DFT results

When titania-II (Pbcn) is calculated with r2SCAN+D3(BJ)-ATM, the static relative permittivity is 62. When TiO2 (phase not stated) is measured, the static permittivity is 90 (ceramic, 293 K).